{"compound": "lone Ni ad-atom on Mo(110)", "method": "RPBE", "remark": "the same calculation in r2SCAN+rVV10 missed its lab check on metal adatoms", "E_ad, free-atom reference (negative for exothermic adsorption) [eV]": -4.094}